{"compound": "ScGaAl2N4", "space_group": "Cmmm, no. 65", "system": "germanium replacing gallium, 1 in 4", "method": "TPSS", "remark": "doubtful", "net spin moment of the cell [μB]": 0.132, "largest spin moment on one atom [μB]": 0.048}